Simulation summary

r²SCAN+rVV10 predicts that the (001) surface of Li2C5O5·2H2O (C2/c) has a surface energy of 0.25 J/m². r²SCAN+rVV10 gives BaBiInS4SeSr (Cmc2_1, no. 36) a shear modulus of 24 GPa and a Young's modulus of 61 GPa. r²SCAN+rVV10 predicts that B5Be2Cu5Te12 (I-4, no. 82) has a volume of 21.6 Å³ per atom. r2SCAN predicts that In2N3Ta2Ti2 (R-3m, no. 166) has a density of 9.91 g/cm³, an energy above competing phases of 101 meV/atom, a cohesive energy of 6.05 eV/atom and a states at Fermi level of 0.32 per eV per atom. r2SCAN predicts that CdH2O6V2 (Pnma, no. 62) has a bulk modulus of 86 GPa. r2SCAN gives CaS2Zn(1 0 0) surface (Pna2_1, no. 33) an ionization energy of 5.58 eV. r2SCAN predicts that Cr2MnN3 (P6_322, no. 182) has a magnetic moment of 0.17 μB per atom. r²SCAN+rVV10 predicts that C8Cs3 (P-6m2, no. 187) has a magnetic moment of 0.00 μB per atom. r²SCAN+rVV10 gives GeSb3Te6 (R-3m, no. 166) a formation energy of -0.09 eV per atom. r2SCAN predicts that RhSn4Th4 (P-43m, no. 215) has a bulk modulus of 77 GPa. the study of adsorption in HSE06 (starting from r²SCAN's structures) gives Al6Fe(1 1 1) surface (Cmcm, no. 63) an adsorption energy of Cl by HSE06 of -1.71 eV. r2SCAN gives Ag4Ru4O13 (R-3m) a bulk modulus of 143 GPa. r²SCAN+rVV10 gives zinc bromide (R-3m, no. 166) a bulk modulus of 26 GPa. r2SCAN gives CeK2Li6O6 (R-3, no. 148) a density of 2.87 g/cm³, an energy above competing phases of 76 meV/atom and a cohesive energy of 4.32 eV/atom. r2SCAN gives CoSeY2 (Cmcm, no. 63) a magnetic moment of 0.00 μB per atom. G₀W₀@r²SCAN, with the vacuum from r²SCAN gives the (0001) surface of Cs6Rb8Si4Te3F24 (R-3m) (remark: about 0.6 eV more on a face of like energy) an ionisation energy by G0W0 of 4.23 eV and an electron affinity by G0W0 of 0.02 eV. r2SCAN predicts that As2Sc5 (Cmcm, no. 63) has a surface energy of the lowest termination of the easiest face of 0.95 J/m². HSE06 predicts that BaO7Si3 (P2_1/c, no. 14) has a volume of 15.2 Å³ per atom. r2SCAN gives C5Ru2Ti6 (R-3m, no. 166) a density of 6.24 g/cm³, an energy above competing phases of 117 meV/atom, a cohesive energy of 6.83 eV/atom and a states at Fermi level of 0.34 per eV per atom. r2SCAN gives the (110) surface of Rb2AlBO4 (F-43m) a surface energy of 0.22 J/m². r2SCAN gives NaLi5MgTe4 (P21/m) a holes' distance to the next band at their edge of 0.08 eV. r2SCAN predicts that B2Mo3(1 1 1) surface (P4/mbm, no. 127) has a surface energy of 3.07 J/m². r²SCAN+rVV10 predicts that ordered MgSn0.5Si0.5P2(0 1 0) surface (Pc, no. 7) has an ionization energy of 5.69 eV. the study of a defect (r²SCAN, against HSE06's band edges) gives a Ge atom occupying a Si lattice site in Al4C5Si2 (P2_1/c, no. 14) a defect's formation energy in mid-gap, under the growth that favours it of 1.02 eV. r2SCAN predicts that GeO3Tl2 (Cmce, no. 64) has a formation energy of -1.31 eV per atom. r2SCAN gives CrO5Sr3 (P4/ncc, no. 130) a formation energy of -2.83 eV per atom. HSE06 gives Ga4In3N8Tl (P-4, no. 81) a computed band gap of 1.19 eV. r2SCAN gives B4Fe3V (P-4m2, no. 115) a magnetic moment of 0.78 μB per atom. r2SCAN gives AlGaO6Te (P4_2nm, no. 102) a magnetic moment of 0.00 μB per atom. r2SCAN predicts that F48Mg8PbSi7(11-23) surface (R-3, no. 148) (remark: may be polar) has a surface energy of 0.92 J/m². r2SCAN gives C6Hf6Sn4Ta3 (P-3m1, no. 164) a density of 12.03 g/cm³, a cohesive energy of 7.10 eV/atom and a states at Fermi level of 0.313 per eV per atom. r2SCAN gives ordered HfGe0.5Si0.5 (Pmma, no. 51) a bulk modulus of 150 GPa.